Calculated properties

r²SCAN+rVV10 run on MgZr2N3 (Immm) finished: contrast of the reflectance between polarisations at 1064 nm = 21 points